Calculated properties

## TaNbAs4 (space group Cm)
r2SCAN meta-GGA results
minimum first-shell coordination distance d_min of Ta: 2.662 Å
maximum first-shell bond length around tantalum: 3.418 Å